First-principles data

| compound | space group | functional | ρ_ph(300 K) in the ab plane [μΩ-cm] | phonon-limited resistivity along the c axis at 300 K [μΩ-cm] | λ_e-ph | electronic mean free path at T = 300 K [nm] |
|---|---|---|---|---|---|---|
| Ti5Sc | P-62m | r2SCAN | 55.39 | 69.30 | 0.452 | 2.865 |